Computed values

Calculations on a freestanding (001)-oriented HfO2 thin film 6 cation layers thick, cut from the ferroelectric orthorhombic Pca2_1 phase (polar axis: c, biaxial strain: +1.5%, adsorbates: none, face labels: by as-cut polarization) with HSE06 on r2SCAN+rVV10 geometries (remark: not checked against measurements; the film left that phase as it relaxed, and what it became depends on the search; the k-mesh can miss a band edge) yield an ionisation energy (polarization's positive face) of 7.99 eV, an ionisation energy (polarization's negative face) of 7.99 eV, an electron affinity (polarization's positive face) of 2.73 eV, an electron affinity (polarization's negative face) of 2.72 eV and a calculated band gap (counting any surface states) of 5.26 eV.

With r²SCAN, we obtain for a Si dangling bond (backed by one Ge, one O and one Si) with added OH near the interface of HfO2/SiO2 on Si0.5Ge0.5(001) strained to Si (0.6 Å inside Si0.5Ge0.5 from interface 1, the top Si0.5Ge0.5 (001) surface capped by SiO2) (remark: one site in one model; the site was built around H, so may be tight; a lower structure may be missing; not checked against measurements) a binding energy (positive if bound) relative to a free OH radical (charge 0 before and after) of 4.97 eV, a binding energy (positive if bound) relative to a free OH radical (Fermi level at the VBM of Si0.5Ge0.5) of 4.97 eV, a binding energy (positive if bound) relative to a free OH radical (Fermi level at mid-gap of Si0.5Ge0.5) of 4.97 eV and a binding energy (positive if bound) relative to a free OH radical (Fermi level at the CBM of Si0.5Ge0.5) of 4.97 eV.

Calculations on bis(acetylacetonato)dicarbonylruthenium adsorbed on a full inhibitor layer of acetic acid (bound by AcOH + OH* → C2H3O2* + H2O; 3.4 per nm²), less one molecule per cell, on OH-terminated amorphous SiO2 (4.1 OH nm⁻²) (1.45 nm² supercell, gas pressure 10 Pa) with transition-state theory on rev-vdW-DF2//r2SCAN+rVV10 (remark: not checked against measurements; one patch of a glass that a learned potential made; the slab has a lower form; with estimated vibrations) yield a log10 of the equilibrium fractional coverage by the intact molecule, ignoring reactions (250 °C) of -7.0.

With HSE06 (relaxed in HSE06), we obtain for interstitial O in amorphous In-Ga-Zn oxide (In:Ga:Zn = 5:1:6) (at a site where it rests at charge 0 as a peroxide ion, with O bonded to Zn at 1.97 Å, Zn at 1.99 Å, and O bonded to In at 2.15 Å, In at 2.24 Å) (remark: a learned potential made the glass; not checked against measurements, and a related check on crystals missed; one site in one model) a transition level below conduction band (0/-1) of 0.00 eV, a transition level below conduction band (-1/-2) of 0.91 eV, a transition level above valence band (0/-2) of 1.83 eV, a transition level above valence band (0/-1) of 2.29 eV and a transition level above valence band (-1/-2) of 1.37 eV.

With PBEsol, we obtain for Zn on Nb's site in Nb in Im-3m (remark: this method missed its lab check) a relaxation volume of -3.6 Å³.

With r²SCAN, we obtain for the (211) face of calcium fluoride (CaF2) in #225 (fluorite phase, 15.5 Å slab model, atomic positions optimized in a (1×1) cell, cleaved between atomic layers separated by 1.11 Å, each face exposing calcium and fluorine, for the calcium lying 2.18 Å deeper than the outermost atom) (remark: may depend on the slab's thickness) an outward displacement from the bulk site of -0.03 Å, a lateral displacement from the bulk site of 0.07 Å, a Bader charge of 1.70 e and a shortest Ca-F distance of 2.263 Å.

With LDA, we obtain for wurtzite AlN with Mg on 8.33% of the cation sites and Ti on 8.33% of the cation sites ((0001) film at +1% biaxial strain, one quasi-random Al40Mg4Ti4N48 cell, single domain) (remark: the same calculation in r2SCAN+rVV10 missed its lab check) a piezoelectric constant d33,f of a clamped film (along its normal) of 8.68 pm/V.

Calculations on gas-phase bond cleavage in MoH2Cl2⁻ yielding MoHCl2 + H⁻ with ωB97M-V//ωB97X-D3(BJ) (remark: not checked against measurements) yield a dissociation energy at 0 K of 4.18 eV.